formula & symmetry & case & method & remark & result & expt. \\
\hline
rocksalt germanium carbide & - & - & PBEsol+D3(BJ) & - & formation energy 1.1 eV per atom & - \\
barium metatitanate & #221 & at the lattice parameters of SrTiO$_3$ & HSE06 & - & calculated band gap 3.3 eV & unstrained BaTiO3 (Pm-3m): band gap = 3.41 eV (thermal gap from high-temperature equilibrium conductivity (above 600 C), conductivity minimum vs PO2) \\
γ-Ge3N4 & Fd-3m & - & PBEsol+D3 & doubtful & hole mass (harmonic mean over directions) 0.922 m_e & - \\
SiGe$_3$ & #187 & +1% strain applied along the [1-100] axis & PBEsol & without LO-TO splitting & highest zone-center phonon frequency 450 cm⁻¹ & - \\
HfMoTi2O8 & Cmmm & - & PBEsol & - & density of states within about 0.4 eV of the Fermi level 0.325 states/eV per atom; spin polarisation near the Fermi level 56.33 %; largest spin moment on one atom 1.266 μB & - \\
ditantalum pentoxide & #8 & shear strain of +4.5% between the [010] and [001] directions & PBEsol & doubtful & hole mass (harmonic mean over directions) 2.349 m_e & - \\
NbSi$_4$C$_5$ & #119 & - & PET-OMat-S (machine-learned potential) & - & bulk modulus 197 GPa & - \\
BaCaMg4P4 & P2/m & - & PBEsol & - & calculated band gap 1.1 eV & - \\